Simulation summary

When tetragonal IrRhPt10 (I4/mmm, tetragonal) is calculated with DFT-r2SCAN, the lowest q = 0 optical phonon frequency ν_opt (minus sign if imaginary) is 48.09 cm-1.

When perite (PbBiO2Cl) is calculated with HSE06+BSE, the index of refraction at 589 nm (excitons included) is 2.572.